Na₉N₃Cl₈ (C2/m) by r²SCAN -> atomic volume 21 Å3/atom
Li₆K₄O₅ (I4/mmm) by r²SCAN -> magnetic moment per atom 0.0 μB per atom
Ba₁₁Te₉F₄ (R3̄m) by r²SCAN+rVV10 -> magnetic moment per atom 0.0 μB per atom
HF + O=C(O)C(F)F (220 °C, 10000 Pa) by B3LYP-D3(BJ) (remark: the pressure is the additive's, beside 1,000 Pa of HF) -> nitride-surface TS energy for the helper-assisted pathway -0.40 eV, co-reactant-assisted TS energy on oxide 0.24 eV
SnSrP (P4/nmm) by r²SCAN+rVV10 -> formation energy from the elements -0.9 eV/atom
Rh₂RuGe₂ (P3m1) by r²SCAN -> magnetic moment per atom 0.0 μB per atom
AlInS₃ (Cmc2₁) by HSE06 -> theoretical direct band gap 3.18 eV, density ρ 3.25 g/cc, energy above the lowest-energy combination of other phases 13 meV per atom
L21 InPt₂Sc, (1 1 0) face by learned potential, on a structure that it relaxed and DFT didn't -> ΔE_ads of C* (MLFF energy, MLFF-optimised geometry) 2.48 eV, ΔE_ads of CH₃ (ML potential for both geometry optimisation and energy) 0.62 eV, adsorption energy difference E_ads(C) − E_ads(CH₃) from MLIP relaxations 1.86 eV
AlCu₄Er (Cmmm) by r²SCAN -> average surface energy of the equilibrium crystal shape 1.65 J/m^2, dominant facet family's share of the equilibrium crystal shape (ECS) area 28 %, ECS flatness 1.02, Wulff shape elongation 1.07, equilibrium crystal shape (ECS) sphericity Ψ 0.96, nanoparticle formation energy (size 5 nm) -0.153 eV/atom
TbScCl6 (R-3) by r²SCAN+rVV10 -> density ρ 3.38 g/cc, energy above the lowest-energy combination of other phases 43 meV per atom
Zn(OH)₂·H₂O (P2₁/m) by r²SCAN+rVV10 -> formation energy from the elements -1.1 eV/atom
rock-salt rubidium hydride, ion: H, by: vacancy by the learned potential PET-MAD (on structures that it relaxed and DFT didn't) -> vacancy-mediated H migration barrier (MLIP) 0.42 eV, E_m(V_H) for 3D percolation (MLIP) 0.42 eV